Crystal	Space group	Functional	net spin moment [μB per atom]
AuCu3-type YbIn3	-	r2SCAN	0.0
ordered MgTe0.5S0.5	I-42d	r²SCAN+rVV10	0.0